Computed values

Formula  Space group  Method  365 nm k value of the film  Film n at 365 nm
intermetallic SrIn2  P63/mmc, hexagonal  r2SCAN, with independent particles  3.02  1.71